Calculated properties

V4HfS8 [P63/mmc, No. 194] by DFT (r2SCAN) → mean Bader basin volume V_Bader of Hf 12.4 Å^3, mean Bader basin volume V_Bader of V 9.5 Å^3, mean Bader basin volume V_Bader of S 22.3 Å^3
Tutton salt Cs2Mn(SO4)2·6H2O by hybrid DFT (HSE06) → calculated E_g 5.42 eV